Simulation summary

revTPSS run on In2Ag2Sn3 (I4/mmm, tetragonal) finished: average DOS within approximately ±0.2 eV of the Fermi level = 0.416 states/eV per atom
PBEsol run on Rh4CuNiAl6 (C2/m, monoclinic) finished: Debye temperature from elastic constants = 433.2 K
PBEsol run on Ba2Mg6In (P-3m1, trigonal) finished: formation energy per atom = -0.12 eV per atom
PBEsol run on CaSc2O4 (Fd-3m, cubic) finished: formation energy per atom = -3.47 eV per atom
PBEsol run on PtS (P4_2/m, tetragonal), +1.5% shear deformation between [100] and [001] finished: strain energy = 0.518 meV per atom, shearing stress (τ) = 0.657 GPa
PBEsol+SOC run on CrNi6Al (P4/mmm, tetragonal), keeping the CrNi6Sn lattice finished: net magnetization = 0.15 μB per atom
SevenNet-0 (machine-learned potential) run on BaRh2O6 (P-31m) finished: K0 = 83 GPa
HSE03 run on CaLaRu4Ge4 (P4/mmm, tetragonal), keeping the CaLaCo4Ge4 lattice finished: average DOS within approximately ±0.2 eV of the Fermi level = 0.552 states/eV per atom